First-principles data

Ge3La2Rh (Pmm2, #25)
functional: r²SCAN
volume: 23.0 Å³/atom

CuGaHg2Te4 (I-42m, #121)
functional: r2SCAN+rVV10
calculated least direct gap: 0.08 eV
calculated band gap with spin-orbit coupling: 0.00 eV

Be3PdPt2 (P-3m1, #164)
functional: r²SCAN
colour CIELAB (L*): 77
colour CIELAB (a*): 2
colour CIELAB (b*): 6
colour CIELAB (C*): 6

TaW3 (R-3m, #166)
functional: r²SCAN
electrons per atom (filled shells, Ta 5d): 4.0
band centre from the Fermi level (filled shells, Ta 5d): -2.43 eV
electrons per atom (filled shells, W 5d): 4.9
band centre from the Fermi level (filled shells, W 5d): -2.65 eV

BaHo2CuO5 (Pnma)
functional: r²SCAN
bulk modulus: 138 GPa

Al2Ga4Y3 (C2/m, #12)
functional: r²SCAN
plasma frequency: 4.16 eV
rms Fermi velocity: 6.26 ×10⁵ m/s
resistivity times mean free path: 18.6 ×10⁻¹⁶ Ω m²
lowest plasma frequency: 3.53 eV
highest plasma frequency: 4.51 eV
resistivity times mean free path along best axis: 16.8 ×10⁻¹⁶ Ω m²

Ag5GdRa2S6 (C2/m, #12)
functional: r²SCAN
band centre from the valence band top (filled shells, S 3p): -2.58 eV

BiAl2SbO8 (Cmmm)
functional: r2SCAN shifted to the HSE06 gap
refractive index at long wavelengths: 2.04
electronic permittivity: 4.16
refractive index at 589 nm: 2.12
birefringence at long wavelengths: 0.202
birefringence at 589 nm: 0.242
onset of direct absorption at 1 per μm: 2.87 eV

Hf5RuZn4 (P4/mmm, #123)
functional: r²SCAN
states at the Fermi level per eV per atom of its element (Hf 5d): 0.42
states at the Fermi level per eV per atom of its element (Ru 4d): 0.26
states at the Fermi level per eV per atom of its element (Zn 3d): 0.008

La6Mg5Y (Cmmm, #65)
functional: r²SCAN
plasma frequency: 2.26 eV
rms Fermi velocity: 2.50 ×10⁵ m/s
resistivity times mean free path: 25.6 ×10⁻¹⁶ Ω m²
lowest plasma frequency: 2.14 eV
highest plasma frequency: 2.38 eV
resistivity times mean free path along best axis: 22.3 ×10⁻¹⁶ Ω m²

Bi4GeS7 (Cm)
functional: HSE
calculated least direct gap: 1.31 eV
calculated band gap with spin-orbit coupling: 0.57 eV
calculated least direct gap with spin-orbit coupling: 0.66 eV

F5FeIn (Immm, #71)
functional: r2SCAN+U
mean Bader basin volume (Fe): 11.8 Å³
mean Bader basin volume (In): 10.8 Å³
mean Bader basin volume (F): 16.4 Å³